Calculated properties

At the r²SCAN level, interstitial Se in Ni4B3 in Pnma (remark: with one B atom pushed out of its site, with the framework broken) shows an interstitial selenium binding energy of -3.84 eV. At the r²SCAN level, Se in an interstitial position in iridium trioxide (IrO3) in R-3c shows an interstitial selenium binding energy of 0.80 eV, a volume occupied by a single inserted Se atom of 22.1 Å3 and a Δμ_tot of the cell upon incorporation of a single Se atom of 2.57 Bohr magnetons. According to r²SCAN, Se in an interstitial position in CaCu6O8 in Fm-3m has an interstitial selenium binding energy of -0.36 eV, a volume occupied by a single inserted Se atom of -3.7 Å3 and a Δμ_tot of the cell upon incorporation of a single Se atom of -0.67 Bohr magnetons. According to r²SCAN, Se in an interstitial position in gadolinium pyrosilicate (Gd2Si2O7) in P2_1/c (remark: for that concentration alone) has an interstitial selenium binding energy of -3.94 eV.